The reaction N-SiH2I* + N → N-SiHI* + NH (hydrogen abstraction by a radical; following N-H* + SiH2I2 → N-SiH2I* + HI; the grafted Si is bonded to one NH of the surface) on (0001)-oriented beta-Si3N4 with surface concentrations of 6.0 NH2/nm2 and 6.0 NH/nm2 (computational cell spanning 1.50 nm^2) was studied in r2SCAN+rVV10 (remark: charges from the smooth valence density), where its q_Bader(reacting Si) at the TS equals 2.24 e, its q_Bader(reacting H) at the TS equals -0.12 e and its q_Bader(reacting N) at the TS equals -0.23 e.
Within r2SCAN+rVV10, the reaction O-SiH(NMe2)2* + H2O2 → O-Si(NMe2)2(OH)* + H2O (oxidant's insertion; following O-H* + SiH(NMe2)3 → O-SiH(NMe2)2* + HNMe2; the grafted Si is bonded to one O of the surface) on α-cristobalite SiO2(101) with 4.9 single Si-OH groups per nm² (1.63 nm² simulation cell) is found to have a net Bader charge of the reacting Si atom at the saddle point of 3.11 e.